Computed values

r2SCAN+U+rVV10 predicts that In2CrSnCl6 (P-1) has an E above hull of 67 meV/atom, a calculated density of 3.70 g cm⁻³ and a formation energy with SOC of -1.076 eV atom⁻¹.

DFT-r2SCAN predicts that BiNb3Ti4 (#123) has an occupation n_6p per Bi atom of 3.6 and a mean energy of the filled bismuth 6p states measured from the Fermi level of -4.09 eV.

DFT-r2SCAN gives Y2NiGe3 (P6/mmm) a B0 of 98 GPa.

DFT-HSE06 predicts that SrMn3P4O14 (#14) has a calculated smallest direct gap of 5.38 eV.

DFT-r2SCAN predicts that La3Fe2B2N3 (I4/mmm) has an iron site moment of 2.09 μB and a boron site moment of -0.06 μB.

DFT-r2SCAN predicts that ZnAuBa (#187) has a shear modulus of 10.8 GPa, a modulus of elasticity of 30.0 GPa, a Poisson's ratio (μ) of 0.38, a calculated density of 7.92 g cm⁻³, an inverse volume compressibility of 41.6 GPa and a Ranganathan–Ostoja-Starzewski anisotropy index of 0.40.

DFT-r2SCAN predicts that Bi2YO4Cl (#123) has a mean Bader charge on yttrium atoms of 2.29 e, a mean Bader charge on bismuth atoms of 1.89 e, a mean Bader charge on oxygen atoms of -1.32 e and a mean Bader charge on chlorine atoms of -0.78 e.

DFT-r2SCAN gives IrRhAgO6 (#163) a magnitude of CQ(O) of 4.77 MHz and a highest-frequency O NQR line of 1.42 MHz.

r2SCAN with spin–orbit coupling gives C20H12B2Br2 (#14) a VB spin splitting of 0.00 meV, a valence-band spin-splitting constant of 0.00 eV Å, a spin splitting of the conduction band of 0.00 meV and a spin-splitting coefficient αCB of 0.00 eV Å.

DFT-r2SCAN predicts that Y3Rh2PtZn3 (P-62m) has a density of states at the Fermi level of 0.61 per eV per atom.

DFT-r2SCAN gives CuCdSe2O6 (#14) a VB1–VB2 splitting in the spin channel of the VBM of 0.00 eV.

DFT-r2SCAN predicts that La2Mg16Rh (R3m) has a N_5d(EF) of La in states/(eV·La atom) of 1.56, a N_4f(EF) of La in states/(eV·La atom) of 0.11 and a N_4d(EF) of Rh in states/(eV·Rh atom) of 0.56.

r2SCAN+rVV10 predicts that SnCuNd3Se7 (#173) has a splitting of the top two valence bands of 0.00 eV.

DFT-r2SCAN predicts that Zn4Mg7Ca3 (#12) has a stiffness coefficient c44 of 34.4 GPa, a stiffness coefficient c55 of 11.3 GPa, a stiffness coefficient c66 of 29.6 GPa, a stiffness coefficient c15 of -11.2 GPa, a stiffness coefficient c25 of 3.8 GPa and a stiffness coefficient c35 of 4.0 GPa.

r2SCAN+U predicts that FeBiF6 (#148) has an occupation n_2p per F atom of 5.7 and a mean energy of the filled fluorine 2p states measured from the valence band edge of -2.90 eV.

DFT-r2SCAN gives CuPt4Pd (#123) an average Bader volume per Pd atom of 13.8 Å3, an average Bader volume per Pt atom of 15.9 Å3 and an average Bader volume per Cu atom of 10.1 Å3.